DFT results

With r²SCAN+SOC, we obtain for CaAuAl(100) in P4/nmm (10.7 Å thick film) a computed band gap of 0.00 eV.
With HSE06, we obtain for Ca₂Ag(101̄0) in P6̄2m (21.2 Å thick film) a computed band gap of 0.00 eV.
Calculations on GeSi₂(001) in Pmna (H-terminated 8.3 Å slab) with N12 yield an electron affinity of 3.29 eV.
Calculations on Sc₂NiAl(110) in P4/mmm (4.5 Å thick film) with r2SCAN yield a work function of 3.54 eV.